| Formula | Space group | System | Theory | Remark | E_f [eV atom⁻¹] | experimental value |
|---|---|---|---|---|---|---|
| Cs2RuCl5Br | I4mm | - | MS-PBEl | doubtful: it includes the strain energy of another functional's geometry | -1.20 | - |
| Ge2CdS2Te | P-3m1 | - | r2SCAN | - | -0.24 | - |
| Al3GaNPAs2 | Cm | - | PET-OMAD-S+D3(BJ) (machine-learned potential) | - | -0.49 | - |
| molybdenum iron boride MoFe3B4 | Pm | - | RPA@PBEsol | doubtful: it includes the strain energy of another functional's geometry | -0.29 | - |
| Mn-Au-In compound MnAu2In | Pmmm | - | r2SCAN | - | -0.24 | - |
| magnesium niobium oxide MgNb2O5 | Cmcm | - | MACE-MPA-0 (machine-learned potential) | - | -2.61 | - |
| Bi4SSeTe4 | Cm | - | rVV10 | - | -0.27 | - |
| Sn3GeO | Cmcm | - | r2SCAN | - | -0.08 | - |
| antimony telluride | Fmm2 | - | rev-vdW-DF2 | - | -0.10 | Sb2Te3 (rhombohedral, R-3m): formation enthalpy -56.5 kJ/mol (298 K) |
| nickel germanide Ni7Ge | P-6m2 | - | r2SCAN-L | doubtful: it includes the strain energy of another functional's geometry | -0.07 | - |
| Ti-W compound Ti7W6 | R-3m | - | PBEsol | - | 0.06 | - |
| Zr-Co-Ni-Bi compound Zr2CoNiBi2 | P-4m2 | - | WC | - | -0.36 | - |
| Ge4Si3 | R3m | - | SCAN | doubtful: it includes the strain energy of another functional's geometry | 0.02 | - |
| SnZrSe2Te2 | C2/m | - | LDA | doubtful: it includes the strain energy of another functional's geometry | -0.59 | - |
| Ru-Co-Ni-In compound RuCo4NiIn2 | R-3m | - | PET-OMat-S (machine-learned potential) | - | 0.21 | - |
| lanthanum chromate(V) | C2/c | - | vdW-DF2 | doubtful: it includes the strain energy of another functional's geometry | -3.00 | - |
| Mg2AsN3 | Cmc2_1 | - | MACE-MPA-0 (machine-learned potential) | - | -0.51 | - |
| Fe4As3PSe4 | P-1 | P-1 order with 50% unlike pairs | PBEsol | - | -0.44 | - |
| VC | P63/mmc | started as NiAs type | HSE06 | doubtful: it includes the strain energy of another functional's geometry | -0.32 | VC (cubic face-centered, Fm-3m): formation enthalpy -24.1 kcal/mol |
| Ta4Ir5Sb5 | I-4 | - | MACE-MPA-0+D3(BJ) (machine-learned potential) | - | -0.22 | - |
| W-Rh-Al compound WRh4Al3 | I4/mmm | - | HSE06 | doubtful: it includes the strain energy of another functional's geometry | -0.84 | - |
| V4C2GaSn | P-6m2 | - | LDA | doubtful: it includes the strain energy of another functional's geometry | -0.47 | - |
| rubidium cesium iodide Rb4CsI5 | Immm | - | LDA | doubtful: it includes the strain energy of another functional's geometry | -1.78 | - |
| WVSe4 | Cmm2 | - | RPA@r2SCAN | - | -0.67 | - |